Computed values

a near-interface V_O–F complex for SiO2 on Si0.75Ge0.25(001) pseudomorphically strained to Si (0.3 Å into the Si0.75Ge0.25 from interface 1) was studied in r2SCAN meta-GGA (remark: one site in one model; not checked against measurements), where its energy gained by binding F, relative to interstitial F 8.4 Å into Si0.75Ge0.25, for EF at the Si0.75Ge0.25 valence-band edge equals 1.83 eV, its ΔEb (positive if bound) with respect to F_i 8.4 Å deep in the Si0.75Ge0.25, EF at midgap(Si0.75Ge0.25) equals 1.83 eV and its binding energy (positive if bound) relative to interstitial F 8.4 Å into the Si0.75Ge0.25, Fermi level at the CBM of Si0.75Ge0.25 equals 1.70 eV.